Simulation summary

r2SCAN+U predicts that nickel(II) molybdate (I41md) has a crystal density of 5.62 g/cm3 and a decomposition energy (negative if stable) of 79 meV/atom.
DFT-PBE predicts that NbPtSi (Pnma) has a crystal density of 11.35 g/cm3, a decomposition energy (negative if stable) of -107 meV/atom, a cohesive energy per atom of 6.50 eV/atom and a total DOS at the Fermi energy of 0.55 per eV per atom.
DFT-r2SCAN gives Cs3OI (Pm-3m) a volume per atom of 40.5 Å3/atom.
r2SCAN linear response predicts that Cu2La2O5 (Pbam) has a linear-response magnon bandwidth W of 397 meV, a Weiss constant θ from linear-response Jij of -250 K, a linear-response magnon speed of 178.8 km/s and a linear-response MFA antiferromagnetic transition temperature T_N of 449 K.
PBE0 predicts that KScS2O8 (R-3m) has a theoretical direct band gap of 7.13 eV, a crystal density of 2.34 g/cm3 and a decomposition energy (negative if stable) of 32 meV/atom. Measurements on KScS2O8 (monoclinic, KFe(SO4)2 type, C2/m) find a density of 2.49 g/cm³ (directly measured density).
r2SCAN+rVV10 predicts that GeNF (Iba2) has a theoretical direct band gap of 3.55 eV.
optB86b-vdW gives indium triiodide (C2/m) a volume per atom of 47.1 Å3/atom.
DFT-PBE predicts that IrCoYB2 (F222) has a rigidity modulus of 44 GPa and a Young's modulus E of 123 GPa.
r2SCAN+rVV10 predicts that MnCoS2 (Pmc21) has a ΔEf of -0.77 eV/atom.
DFT-PBE predicts that ReTaGe (Pnma) has a crystal density of 14.96 g/cm3, a decomposition energy (negative if stable) of 187 meV/atom, a cohesive energy per atom of 6.66 eV/atom and a total DOS at the Fermi energy of 0.25 per eV per atom.
r2SCAN+U predicts that CrCs2F5 (P4/mmm) has a maximum magnetic moment on an individual atom of 2.39 Bohr magnetons, a net magnetization of 0.00 T and a FM stabilisation energy against the most favourable competing order of -10 meV per magnetic atom.
DFT-r2SCAN predicts that SrAcAsTe (R3m) has a crystal density of 6.03 g/cm3, a decomposition energy (negative if stable) of 55 meV/atom and a cohesive energy per atom of 4.47 eV/atom.
r2SCAN+D4 predicts that lutetium oxide chloride (R-3m) has a magnetic moment per atom of 0.00 μB per atom.
DFT-r2SCAN predicts that Al2Sc (P6/mmm) has a volume per atom of 18.2 Å3/atom.
DFT-PBE predicts that ScNi2 (Fd-3m) has a crystal density of 6.52 g/cm3, a cohesive energy per atom of 5.07 eV/atom and a total DOS at the Fermi energy of 0.70 per eV per atom.
r2SCAN+U gives MnCoKF6 (I-4m2) a magnetic moment per atom of 0.00 μB per atom.
DD-r2SCANH with spin-orbit coupling predicts that IrNaCs2F6 (P-3m1) has a theoretical band gap of 7.80 eV.
r2SCAN+rVV10 gives manganous bromide (C2/m) a volume per atom of 25.7 Å3/atom.
r2SCAN+rVV10 predicts that HfCuKSe3 (Cmcm) has a volume per atom of 23.4 Å3/atom.
GW (G0W0 from HSE06) predicts that VK2AsO5 (Pma2) has a theoretical band gap of 3.49 eV.
Slack's formula on r2SCAN+rVV10's elastic constants gives BeBaSi2Te6 (P1) a Slack-model lattice thermal conductivity κL at room temperature of 1.2 W/mK.
evGW0 predicts that BeK4P2 (R-3m) has a theoretical band gap of 2.64 eV.
DFT-HSE06 predicts that NbRhCa2O6 (P21/c) has a theoretical band gap of 2.69 eV.
DFT-r2SCAN gives Fe8C (I4/mmm) a crystal density of 7.58 g/cm3, a cohesive energy per atom of 4.94 eV/atom and a total DOS at the Fermi energy of 0.463 per eV per atom.